monoclinic NiY2Si (No. 11) by DFT-r2SCAN → nickel electric field gradient (Vzz) 8.56 ×10²¹ V/m², η of the EFG at Ni 0.40, Ni quadrupolar coupling constant CQ (absolute value) 33.5 MHz, maximum nickel nuclear quadrupole resonance (NQR) frequency 17.2 MHz, silicon electric field gradient (Vzz) 0.73 ×10²¹ V/m², η of the EFG at Si 0.97
tetragonal Ag3CuBa2Sb4 (No. 115) by r2SCAN+rVV10 → barium electric field gradient (Vzz) 2.56 ×10²¹ V/m², η of the EFG at Ba 0.04, Ba quadrupolar coupling constant CQ (absolute value) 14.6 MHz, maximum barium nuclear quadrupole resonance (NQR) frequency 7.31 MHz, copper electric field gradient (Vzz) 0.16 ×10²¹ V/m², η of the EFG at Cu 0.00
rhombohedral SnMnNi2O6 (No. 146) by r2SCAN+U → manganese electric field gradient (Vzz) 0.36 ×10²¹ V/m², η of the EFG at Mn 0.00, Mn quadrupolar coupling constant CQ (absolute value) 2.89 MHz, maximum manganese nuclear quadrupole resonance (NQR) frequency 0.868 MHz, tin electric field gradient (Vzz) 2.35 ×10²¹ V/m², η of the EFG at Sn 0.00
orthorhombic Cr2CaO4 (No. 63) by r2SCAN+U → calcium electric field gradient (Vzz) 3.39 ×10²¹ V/m², η of the EFG at Ca 0.17, Ca quadrupolar coupling constant CQ (absolute value) 3.34 MHz, maximum calcium nuclear quadrupole resonance (NQR) frequency 0.715 MHz, chromium electric field gradient (Vzz) -5.38 ×10²¹ V/m², η of the EFG at Cr 0.28
triclinic RbAuS2O8 (No. 2) by DFT-r2SCAN → rubidium electric field gradient (Vzz) -1.93 ×10²¹ V/m², η of the EFG at Rb 0.08, Rb quadrupolar coupling constant CQ (absolute value) 6.23 MHz, maximum rubidium nuclear quadrupole resonance (NQR) frequency 3.12 MHz, sulfur electric field gradient (Vzz) -5.51 ×10²¹ V/m², η of the EFG at S 0.80
orthorhombic GaPbCsSe3 (No. 63) by r2SCAN+rVV10 → cesium electric field gradient (Vzz) 4.40 ×10²¹ V/m², η of the EFG at Cs 0.72, Cs quadrupolar coupling constant CQ (absolute value) 0.365 MHz, maximum cesium nuclear quadrupole resonance (NQR) frequency 0.074 MHz, lead electric field gradient (Vzz) 10.8 ×10²¹ V/m², η of the EFG at Pb 0.10
orthorhombic RuNb4Ti4 (No. 69) by DFT-r2SCAN → niobium electric field gradient (Vzz) -4.53 ×10²¹ V/m², η of the EFG at Nb 0.88, Nb quadrupolar coupling constant CQ (absolute value) 35.1 MHz, maximum niobium nuclear quadrupole resonance (NQR) frequency 5.46 MHz, ruthenium electric field gradient (Vzz) 2.62 ×10²¹ V/m², η of the EFG at Ru 0.55
trigonal PuScCsBr6 (No. 149) by r2SCAN+U → cesium electric field gradient (Vzz) -4.60 ×10²¹ V/m², η of the EFG at Cs 0.06, Cs quadrupolar coupling constant CQ (absolute value) 0.381 MHz, maximum cesium nuclear quadrupole resonance (NQR) frequency 0.082 MHz, scandium electric field gradient (Vzz) 1.92 ×10²¹ V/m², η of the EFG at Sc 0.57
cubic AuSbAs (No. 198) by DFT-r2SCAN → antimony electric field gradient (Vzz) -1.64 ×10²¹ V/m², η of the EFG at Sb 0.00, Sb quadrupolar coupling constant CQ (absolute value) 21.5 MHz, maximum antimony nuclear quadrupole resonance (NQR) frequency 6.45 MHz, arsenic electric field gradient (Vzz) -1.57 ×10²¹ V/m², η of the EFG at As 0.00
monoclinic C12H14N2O2S (No. 4) by r2SCAN+rVV10 → sulfur electric field gradient (Vzz) 21.7 ×10²¹ V/m², η of the EFG at S 0.47, S quadrupolar coupling constant CQ (absolute value) 36.4 MHz, maximum sulfur nuclear quadrupole resonance (NQR) frequency 18.9 MHz
Ca5(PO4)3Br (P63/m) by DFT-r2SCAN → phosphorus electric field gradient (Vzz) 0.99 ×10²¹ V/m², η of the EFG at P 0.76, bromine electric field gradient (Vzz) -0.46 ×10²¹ V/m², η of the EFG at Br 0.00, Br quadrupolar coupling constant CQ (absolute value) 3.45 MHz, maximum bromine nuclear quadrupole resonance (NQR) frequency 1.73 MHz
monoclinic CuPt2Si4 (No. 9) by DFT-r2SCAN → copper electric field gradient (Vzz) -5.16 ×10²¹ V/m², η of the EFG at Cu 0.67, Cu quadrupolar coupling constant CQ (absolute value) 27.4 MHz, maximum copper nuclear quadrupole resonance (NQR) frequency 14.7 MHz
monoclinic CrBiKCl6 (No. 15) by r2SCAN+U+rVV10 → potassium electric field gradient (Vzz) -0.61 ×10²¹ V/m², η of the EFG at K 0.32, K quadrupolar coupling constant CQ (absolute value) 0.890 MHz, maximum potassium nuclear quadrupole resonance (NQR) frequency 0.453 MHz, bismuth electric field gradient (Vzz) 11.5 ×10²¹ V/m², η of the EFG at Bi 0.08
CdHfTeO6 (P-31c) by DFT-r2SCAN → tellurium electric field gradient (Vzz) 2.24 ×10²¹ V/m², η of the EFG at Te 0.00, oxygen electric field gradient (Vzz) 10.3 ×10²¹ V/m², η of the EFG at O 0.45, O quadrupolar coupling constant CQ (absolute value) 6.40 MHz, maximum oxygen nuclear quadrupole resonance (NQR) frequency 1.85 MHz
trigonal Rh2LaO6 (No. 162) by DFT-r2SCAN → oxygen electric field gradient (Vzz) -5.79 ×10²¹ V/m², η of the EFG at O 0.73, O quadrupolar coupling constant CQ (absolute value) 3.58 MHz, maximum oxygen nuclear quadrupole resonance (NQR) frequency 0.991 MHz
LiCeBr5 (C2/c) by r2SCAN+rVV10 → lithium electric field gradient (Vzz) -0.056 ×10²¹ V/m², η of the EFG at Li 0.23, Li quadrupolar coupling constant CQ (absolute value) 0.054 MHz, maximum lithium nuclear quadrupole resonance (NQR) frequency 0.027 MHz, cerium electric field gradient (Vzz) 11.7 ×10²¹ V/m², η of the EFG at Ce 0.32
tetragonal NbMgSc (No. 129) by DFT-r2SCAN → scandium electric field gradient (Vzz) -0.19 ×10²¹ V/m², η of the EFG at Sc 0.00, Sc quadrupolar coupling constant CQ (absolute value) 1.01 MHz, maximum scandium nuclear quadrupole resonance (NQR) frequency 0.216 MHz, magnesium electric field gradient (Vzz) -0.33 ×10²¹ V/m², η of the EFG at Mg 0.00
Mg2V3O8 (C2/m) by r2SCAN+U → magnesium electric field gradient (Vzz) -0.99 ×10²¹ V/m², η of the EFG at Mg 0.46, Mg quadrupolar coupling constant CQ (absolute value) 4.76 MHz, maximum magnesium nuclear quadrupole resonance (NQR) frequency 1.38 MHz
orthorhombic Ti2Al5NaO12 (No. 55) by DFT-r2SCAN → sodium electric field gradient (Vzz) -1.58 ×10²¹ V/m², η of the EFG at Na 0.40, Na quadrupolar coupling constant CQ (absolute value) 3.97 MHz, maximum sodium nuclear quadrupole resonance (NQR) frequency 2.04 MHz, titanium electric field gradient (Vzz) 1.47 ×10²¹ V/m², η of the EFG at Ti 0.13
Co2Pd (I4/mmm) by DFT-r2SCAN → cobalt electric field gradient (Vzz) 0.82 ×10²¹ V/m², η of the EFG at Co 0.00, Co quadrupolar coupling constant CQ (absolute value) 8.35 MHz, maximum cobalt nuclear quadrupole resonance (NQR) frequency 1.79 MHz, palladium electric field gradient (Vzz) 2.34 ×10²¹ V/m², η of the EFG at Pd 0.00
monoclinic InYRb2Cl6 (No. 14) by r2SCAN+rVV10 → indium electric field gradient (Vzz) 1.57 ×10²¹ V/m², η of the EFG at In 0.97, In quadrupolar coupling constant CQ (absolute value) 29.3 MHz, maximum indium nuclear quadrupole resonance (NQR) frequency 4.48 MHz
CaY2Cu2AgIn3 (Amm2) by DFT-r2SCAN → calcium electric field gradient (Vzz) -0.89 ×10²¹ V/m², η of the EFG at Ca 0.01, Ca quadrupolar coupling constant CQ (absolute value) 0.875 MHz, maximum calcium nuclear quadrupole resonance (NQR) frequency 0.188 MHz, yttrium electric field gradient (Vzz) 1.77 ×10²¹ V/m², η of the EFG at Y 0.07
Yb2CdSb2 (Cmc21) by r2SCAN+rVV10 → cadmium electric field gradient (Vzz) 5.23 ×10²¹ V/m², η of the EFG at Cd 0.40
tetragonal ScLaSb (No. 129) by r2SCAN+rVV10 → antimony electric field gradient (Vzz) 4.14 ×10²¹ V/m², η of the EFG at Sb 0.00, Sb quadrupolar coupling constant CQ (absolute value) 54.3 MHz, maximum antimony nuclear quadrupole resonance (NQR) frequency 16.3 MHz